| crystal | space group | system | theory | remark | result |
|---|---|---|---|---|---|
| Li3AlSe3 (lithium aluminum selenide) | P2221 | As substituting for Se (AsSe) | r2SCAN+rVV10, against HSE06's band edges | - | donor level below the CBM 2.97 eV; dopant acceptor ionisation energy from the valence-band edge 1.76 eV; deepest defect energy level (above the VBM or below the CBM, whichever is closer) 1.76 eV |
| K3AsSe4 | R3c | interstitial H | r2SCAN+rVV10, against HSE06's band edges | - | donor level below the CBM 0.99 eV; H_i acceptor level above the VBM 1.27 eV; deepest defect energy level (above the VBM or below the CBM, whichever is closer) 0.99 eV |
| cubic LiRhO2 | - | H in an interstitial position (H_i) | r2SCAN, against HSE06's band edges | - | donor level below the CBM 1.08 eV; acceptor CTL w.r.t. VBM 2.33 eV; deepest defect energy level (above the VBM or below the CBM, whichever is closer) 1.08 eV |
| Hf6CCl12 | R-3 | interstitial H | r2SCAN+rVV10, against HSE06's band edges | - | donor level below the CBM 1.11 eV; H_i acceptor level above the VBM 0.32 eV; deepest defect energy level (above the VBM or below the CBM, whichever is closer) 0.32 eV |
| RbGaO2 (rubidium gallium oxide) | I-42d | N substituting for O (NO) | r2SCAN, against HSE06's band edges | - | donor level below the CBM 3.56 eV; dopant acceptor ionisation energy (E_a − E_v) 2.94 eV; deepest defect energy level (above the VBM or below the CBM, whichever is closer) 1.90 eV |
| KLiTe (potassium lithium telluride) | P4/nmm | vacant Li site (VLi) | r2SCAN+rVV10, against HSE06's band edges | - | donor level below the CBM 3.36 eV; acceptor CTL w.r.t. VBM 0.71 eV; deepest defect energy level (above the VBM or below the CBM, whichever is closer) 0.71 eV |
| LaMgI5 | Cmcm | Te on I's site | r2SCAN+rVV10, against HSE06's band edges | - | donor level below the CBM 2.16 eV; dopant acceptor ionisation energy from the valence-band edge 1.01 eV; deepest defect energy level (above the VBM or below the CBM, whichever is closer) 1.01 eV |
| La2SeS2 | Pnma | H in an interstitial position (H_i) | r2SCAN, against HSE06's band edges | - | donor level below the CBM 0.44 eV; H_i acceptor level above the VBM 1.06 eV; deepest defect energy level (above the VBM or below the CBM, whichever is closer) 0.44 eV |
| Cs2NaSbI6 | P21/c | interstitial H | r2SCAN+rVV10, against HSE06's band edges | - | donor level below the CBM 1.29 eV; acceptor CTL w.r.t. VBM 1.40 eV; deepest defect energy level (above the VBM or below the CBM, whichever is closer) 1.29 eV |
| Ba2YAlPo5 | Cmc21 | H in an interstitial position (H_i) | r2SCAN, against HSE06's band edges | - | donor level below the CBM 0.36 eV; acceptor CTL w.r.t. VBM 0.84 eV; deepest defect energy level (above the VBM or below the CBM, whichever is closer) 0.36 eV; ΔE_form(H_i, q = +1, E_F = E_VBM) for a H2 gas reservoir 0.94 eV |
| PbThI6 | P-31c | Tl on Pb's site | r2SCAN+rVV10, against HSE06's band edges | - | donor level below the CBM 2.94 eV; acceptor CTL w.r.t. VBM 0.76 eV; deepest defect energy level (above the VBM or below the CBM, whichever is closer) 0.76 eV |
| CdRh2S4 | Fd-3m | interstitial H | r2SCAN+rVV10, against HSE06's band edges | - | donor level below the CBM 0.59 eV; H_i acceptor level above the VBM 1.72 eV; deepest defect energy level (above the VBM or below the CBM, whichever is closer) 0.59 eV |
| Ac2ZrSe5 | Pnma | interstitial H | r2SCAN, against HSE06's band edges | - | donor level below the CBM 0.76 eV; acceptor CTL w.r.t. VBM 0.96 eV; deepest defect energy level (above the VBM or below the CBM, whichever is closer) 0.76 eV |
| BAs | P63mc | interstitial H | r2SCAN, against HSE06's band edges | - | donor level below the CBM 1.36 eV; H_i acceptor level above the VBM 0.59 eV; deepest defect energy level (above the VBM or below the CBM, whichever is closer) 0.59 eV |
| BiBO3 | P21/c | Be on B's site | r2SCAN, against HSE06's band edges | - | donor level below the CBM 4.43 eV; dopant acceptor ionisation energy (E_a − E_v) 0.40 eV; deepest defect energy level (above the VBM or below the CBM, whichever is closer) 0.40 eV |
| Na3BS3 | C2/c | P on S's site | r2SCAN+rVV10, against HSE06's band edges | - | donor level below the CBM 2.76 eV; dopant acceptor ionisation energy from the valence-band edge 1.96 eV; deepest defect energy level (above the VBM or below the CBM, whichever is closer) 1.66 eV |
| NaIrS2 (sodium iridium sulfide) | R-3m | H in an interstitial position (H_i) | r2SCAN, against HSE06's band edges | - | donor level below the CBM 1.01 eV; acceptor CTL w.r.t. VBM 1.15 eV; deepest defect energy level (above the VBM or below the CBM, whichever is closer) 1.01 eV |
| SrCu2SiSe4 | Ama2 | H in an interstitial position (H_i) | r2SCAN+rVV10, against HSE06's band edges | - | donor level below the CBM 2.03 eV; acceptor CTL w.r.t. VBM 0.35 eV; deepest defect energy level (above the VBM or below the CBM, whichever is closer) 0.35 eV |
| Cd4SiTe6 | Cc | H in an interstitial position (H_i) | a hydrogen-like model (on r2SCAN+rVV10's band mass) | a hydrogen-like estimate | donor level below the CBM 0.02 eV; deepest defect energy level (above the VBM or below the CBM, whichever is closer) 0.02 eV |
| Pb2PdBr6 (lead palladium bromide) | P21/c | H in an interstitial position (H_i) | r2SCAN+rVV10, against HSE06's band edges | - | donor level below the CBM 0.71 eV; H_i acceptor level above the VBM 1.69 eV; deepest defect energy level (above the VBM or below the CBM, whichever is closer) 0.71 eV |
| BaPTe3 | P21/c | H in an interstitial position (H_i) | r2SCAN+rVV10, against HSE06's band edges | - | donor level below the CBM 0.91 eV; H_i acceptor level above the VBM 0.88 eV; deepest defect energy level (above the VBM or below the CBM, whichever is closer) 0.88 eV |
| chalcopyrite CuAlS2 | I-42d | P on S's site | r2SCAN+rVV10, against HSE06's band edges | - | donor level below the CBM 3.14 eV |
| Na2ThTe3 (sodium thorium telluride) | C2/c | H in an interstitial position (H_i) | r2SCAN+rVV10, against HSE06's band edges | - | donor level below the CBM 0.85 eV; H_i acceptor level above the VBM 1.14 eV; deepest defect energy level (above the VBM or below the CBM, whichever is closer) 0.85 eV |
| NaSr6N3I4 | R-3m | Te substituting for I (TeI) | r2SCAN+rVV10, against HSE06's band edges | - | donor level below the CBM 2.20 eV; acceptor CTL w.r.t. VBM 0.60 eV; deepest defect energy level (above the VBM or below the CBM, whichever is closer) 0.60 eV |